Simulation summary

When TiWS2Se2 (P-3m1, no. 164) is calculated with HSE06+D3(BJ), the formation energy per atom is -1.0 eV atom⁻¹.
When Pt3Zn7 (Amm2) is calculated with PBEsol, the volume is 14 Å^3/atom.